Calculated properties

monoclinic CoSb2 (P21/c), (001) surface, 8.6 Å film | GGA-PBEsol | density of states within about 0.2 eV of the Fermi level: 0.587 states/eV per atom
PtSeTe (11-20) (P3m1), 9.8 Å thick film | WC (remark: doubtful) | density of states within about 0.2 eV of the Fermi level: 0.378 states/eV per atom
Ta2NbN3 (10-10) (P-62m), 4.5 Å thick film | GGA-PBE | density of states within about 0.2 eV of the Fermi level: 0.966 states/eV per atom
L12 TiPt3 (111), 13.5 Å thick film | GGA-PBEsol | density of states within about 0.2 eV of the Fermi level: 0.412 states/eV per atom
Pt3Au2Cu (C2/m), (100) surface, 17.3 Å film | GGA-PBE | density of states within about 0.2 eV of the Fermi level: 0.623 states/eV per atom
KFe2S3 (110) (Cmcm), 6.7 Å thick film | DFT-LDA (remark: doubtful) | density of states within about 0.2 eV of the Fermi level: 0.511 states/eV per atom
MnVO4 (100) (Cmmm), 12.6 Å thick film | GGA-PBEsol | density of states within about 0.2 eV of the Fermi level: 0.481 states/eV per atom | spin polarisation near the Fermi level: -40.43 % | largest spin moment on one atom: 2.212 μB
L12 scandium trialuminide (111), 14.1 Å thick film | GGA-PBEsol | density of states within about 0.2 eV of the Fermi level: 0.415 states/eV per atom
AuCu2Al (Pmmm) | AM05 | density of states within about 0.2 eV of the Fermi level: 0.306 states/eV per atom | mean Fermi velocity: 9.541 10⁵ m/s
BaCo2As2 (101) (I4/mmm), 11.0 Å thick film | r2SCAN+rVV10 (remark: doubtful) | density of states within about 0.2 eV of the Fermi level: 0.558 states/eV per atom | spin polarisation near the Fermi level: -6.08 % | largest spin moment on one atom: 1.165 μB
tetragonal tungsten disilicide (100), 6.5 Å thick film | GGA-PBE | density of states within about 0.2 eV of the Fermi level: 0.708 states/eV per atom
NiAs-type chromium antimonide (10-10) (P6_3/mmc), 3.5 Å thick film | DFT-LDA | density of states within about 0.2 eV of the Fermi level: 1.067 states/eV per atom | largest spin moment on one atom: 3.492 μB
CaCo2As2 (100) (I4/mmm), 4.0 Å thick film | GGA-PBE | density of states within about 0.2 eV of the Fermi level: 0.791 states/eV per atom | largest spin moment on one atom: 0.008 μB
fully lithiated graphite (LiC6), (10-10) facet, 7.5 Å thick film | r2SCAN meta-GGA | density of states within about 0.2 eV of the Fermi level: 0.276 states/eV per atom
WMo2, (001)-oriented film, ~13 Å thick ({110} of the parent cubic lattice), outermost Mo replaced by Co | GGA-PBEsol | density of states within about 0.2 eV of the Fermi level: 1.196 states/eV per atom | spin polarisation near the Fermi level: -38.89 %
theta-Al2Cu (I4/mcm), (101) surface, 7.5 Å film | GGA-PBEsol | density of states within about 0.2 eV of the Fermi level: 0.366 states/eV per atom
WTiO4 (100) (Pmn2_1), 8.5 Å thick film | r2SCAN meta-GGA | density of states within about 0.2 eV of the Fermi level: 0.345 states/eV per atom
HfTa2C3 (10-10) (P-3m1), 8.3 Å thick film | GGA-PBE | density of states within about 0.2 eV of the Fermi level: 0.334 states/eV per atom
GeIn2Te4 (R-3m) | r2SCAN meta-GGA | density of states within about 0.2 eV of the Fermi level: 0.185 states/eV per atom
TiPtSi2 (Pmn21), (100) surface, 6.0 Å film | DFT-LDA | density of states within about 0.2 eV of the Fermi level: 0.626 states/eV per atom
Fe2CoCu (110) (Pmmm), 8.3 Å thick film | GGA-PBEsol | density of states within about 0.2 eV of the Fermi level: 1.056 states/eV per atom | spin polarisation near the Fermi level: -64.95 % | largest spin moment on one atom: 2.795 μB
Ti2CN (P4/mmm), (110) surface, 8.6 Å film | PW91 | density of states within about 0.2 eV of the Fermi level: 0.253 states/eV per atom
Au, (110) film, about 9 Å thick, with Ag for the outermost Au | rSCAN | density of states within about 0.2 eV of the Fermi level: 0.309 states/eV per atom
HfZrSi2 (P21/m), (100) surface, 15.9 Å film | optB88-vdW | density of states within about 0.2 eV of the Fermi level: 0.471 states/eV per atom
Ni4GeSi (010) (Pmn2_1), 5.0 Å thick film | BLYP | density of states within about 0.2 eV of the Fermi level: 0.752 states/eV per atom
molybdenum phosphide (MoP) (P-6m2) | GGA-PBE | density of states within about 0.2 eV of the Fermi level: 0.406 states/eV per atom | mean Fermi velocity: 5.998 10⁵ m/s
rutile tungsten dioxide (P4_2/mnm) | GGA-PBE | density of states within about 0.2 eV of the Fermi level: 0.263 states/eV per atom
CaLi2, (10-10)-oriented film, ca. 11 Å thick, outermost calcium exchanged for strontium | BLYP | density of states within about 0.2 eV of the Fermi level: 0.791 states/eV per atom
cobalt disilicide (CoSi2) (P4/mmm), (110) facet, 5.7 Å thick film | GGA-PBEsol | density of states within about 0.2 eV of the Fermi level: 0.358 states/eV per atom | largest spin moment on one atom: 0.000 μB
niobium monocarbide (NbC), (110)-oriented film, ~13 Å thick | RPBE | density of states within about 0.2 eV of the Fermi level: 0.442 states/eV per atom
RuNi (110) (P4/mmm), 9.1 Å thick film | DFT-LDA | density of states within about 0.2 eV of the Fermi level: 1.526 states/eV per atom
InGaP2 (11-20) (R-3m), 3.7 Å thick film | r2SCAN meta-GGA | density of states within about 0.2 eV of the Fermi level: 0.142 states/eV per atom